DFT results

- RbNaTa2O6 (space group Fm-3m): r2SCAN+rVV10 ΔEf -2.90 eV atom⁻¹
- monoclinic strontium rhodium carbide Sr4Rh3C5 (space group C2/m): r2SCAN ΔEf -0.25 eV atom⁻¹
- cubic UOsGa3 intermetallic (space group Pm-3m): r2SCAN ΔEf -0.43 eV atom⁻¹
- orthorhombic cesium indium antimonide Cs3In2Sb2 (space group Immm): r2SCAN+rVV10 ΔEf -0.52 eV atom⁻¹
- rhombohedral MgO12P3ScTi (space group R3c): r2SCAN+U ΔEf -2.98 eV atom⁻¹
- rhombohedral CdGaSSb (space group R3m): r2SCAN ΔEf -0.51 eV atom⁻¹
- hexagonal magnesium aluminum boride Mg2Al3B10 (space group P6/mmm): r2SCAN ΔEf -0.16 eV atom⁻¹
- monoclinic magnesium mercury telluride MgHg2Te3 (space group Cc): r2SCAN ΔEf -0.47 eV atom⁻¹